Q: What does G₀W₀@r2SCAN + r2SCAN relaxation energies give for a magnesium-on-carbon substitution (Mg_C) in 3C-silicon carbide (F-43m) (remark: not converged with the cell's size; not checked against measurements)?
A: The donor level (0/+1) above Ev is 2.00 eV.

Q: What does r2SCAN+rVV10+SOC give for monolayer puckered SnSe (free-standing) containing C_Se (remark: one charge is never the lowest in HSE06 (negative U); such values missed their lab check)?
A: The acceptor level (-1/0) above Ev is 0.57 eV, the acceptor level (-1/0) below Ec is 0.73 eV and the charge-state transition energy E(0/-1) on the absolute vacuum scale is -4.07 eV.

Q: What does r2SCAN with HSE06 band edges give for S on F's site in α-AlF3 (R-3c) (remark: an unsure finite-size correction; the host's gap may be too narrow; this method missed its lab check)?
A: The double donor level (+1/+2) above Ev is 2.32 eV and the double donor level (+1/+2) below Ec is 8.20 eV.

Q: What does HSE06 give for an oxygen divacancy (V_O–V_O) in beta-gallium oxide (on the O site with 3 Ga neighbours at a mean 1.91 Å and the O site with 3 Ga neighbours at a mean 1.87 Å, net spin 0 μB at charge +2 and 1 μB at charge +1) (remark: one charge is never the lowest (negative U))?
A: The double donor level (+1/+2) above Ev is 3.45 eV and the double donor level (+1/+2) below Ec is 0.76 eV.

Task: estimate the DD-r2SCAN result for a defect pair of a copper-on-zinc substitution and a lithium interstitial defect (Cu_Zn–Li_i) in zinc oxide (ZnO) (in its lowest form at each charge) (remark: not checked against measurements).
Answer: donor level (0/+1) above Ev 2.30 eV, pressure coefficient of ε(+1/0) − EV 17 meV/GPa and d(EC − ET)/dp, +1/0 level -2 meV/GPa

Q: What does DD-PBE0 on r2SCAN geometries give for a single Sn interstitial in amorphous sp² BN (mean over cells' lowest sites) (remark: not checked against measurements; the glass is a bond-switching model; the guest binds to a flaw of the glass in some cells; an electronic state is unsure; this method may prefer other sites)?
A: The transition level (0/+2) above Ev is 2.28 eV.

Q: What does rev-vdW-DF2 give for F on S's site in free-standing monolayer 1T-PtS2 (remark: such values missed their lab check)?
A: The donor level (0/+1) above Ev is 0.73 eV, the donor level (0/+1) below Ec is 1.03 eV, the charge-state transition energy E(+1/0) on the absolute vacuum scale is -5.83 eV, the acceptor level (-1/0) above Ev is 1.74 eV, the acceptor level (-1/0) below Ec is 0.02 eV and the charge-state transition energy E(0/-1) on the absolute vacuum scale is -4.82 eV.

Q: What does DD-RSH-CAM give for a gadolinium-on-boron substitution (Gd_B) in h-boron nitride (remark: 4f levels left out)?
A: The donor level (0/+1) above Ev is 1.34 eV, the donor level (0/+1) below Ec is 5.39 eV, the acceptor level (-1/0) above Ev is 5.86 eV and the acceptor level (-1/0) below Ec is 0.87 eV.

Task: estimate the DD-RSH-CAM result for an arsenic-on-nitrogen substitution (As_N) in sinoite (disilicon dinitride oxide) (remark: the host's gap may be too wide).
Answer: double donor level (+1/+2) above Ev 1.39 eV, double donor level (+1/+2) below Ec 6.72 eV, donor level (0/+1) above Ev 1.91 eV, donor level (0/+1) below Ec 6.20 eV, transition level (-2/0) above Ev 6.65 eV and transition level (-2/0) below Ec 1.46 eV

Q: What does HSE06 give for Te substituting for Ga in free-standing monolayer GaTe (remark: such values missed their lab check)?
A: The double acceptor level (-2/-1) above Ev is 2.57 eV, the double acceptor level (-2/-1) below Ec is -0.40 eV and the charge-state transition energy E(-1/-2) on the absolute vacuum scale is -3.16 eV.

Task: estimate the HSE06 result for interstitial W in CaF2 (Fm-3m) (remark: a lower state may be missing; spin-orbit coupling matters here, and is left out; less sure for a partly filled d or f shell; the host's gap may be too narrow; this method missed its lab check).
Answer: donor level (0/+1) above Ev 7.68 eV and donor level (0/+1) below Ec 1.77 eV

Task: estimate the r²SCAN result for a bromine-on-oxygen substitution (Br_O) in quartz (silica) (P3_221) (net spin 0 μB at charge +1 and 1 μB at charge 0) (remark: this method missed its lab check).
Answer: donor level (0/+1) above Ev 4.57 eV and donor level (0/+1) below Ec 2.04 eV

Task: estimate the r2SCAN+rVV10+SOC result for monolayer puckered SnS (free-standing) containing Ga_Sn (remark: one charge is never the lowest in HSE06 (negative U); such values missed their lab check).
Answer: donor level (0/+1) above Ev 0.96 eV, donor level (0/+1) below Ec 0.83 eV, charge-state transition energy E(+1/0) on the absolute vacuum scale -4.00 eV, acceptor level (-1/0) above Ev 1.02 eV, acceptor level (-1/0) below Ec 0.77 eV and charge-state transition energy E(0/-1) on the absolute vacuum scale -3.95 eV

Q: What does r²SCAN give for an oxygen divacancy (V_O–V_O) in zirconium silicate (ZrSiO4) (I4_1/amd) (in its lowest form at each charge) (remark: not checked against measurements)?
A: The donor level (0/+1) above Ev is 3.09 eV, the pressure coefficient of ε(+1/0) − EV is -8 meV/GPa and the d(EC − ET)/dp, +1/0 level is 35 meV/GPa.

Task: estimate the dielectric-dependent range-separated hybrid r2SCAN result for Hf substituting for W adjacent to V_Se in free-standing monolayer 2H-WSe2 (remark: such values missed their lab check).
Answer: donor level (0/+1) above Ev 0.13 eV, donor level (0/+1) below Ec 2.45 eV, charge-state transition energy E(+1/0) on the absolute vacuum scale -5.64 eV, acceptor level (-1/0) above Ev 0.92 eV, acceptor level (-1/0) below Ec 1.66 eV and charge-state transition energy E(0/-1) on the absolute vacuum scale -4.85 eV

Task: estimate the DD-r2SCAN result for an iridium-on-aluminum substitution (Ir_Al) in corundum (alumina) (net spin 0 μB at charge 0 and 1 μB at charge -1).
Answer: acceptor level (-1/0) above Ev 7.30 eV and acceptor level (-1/0) below Ec 2.85 eV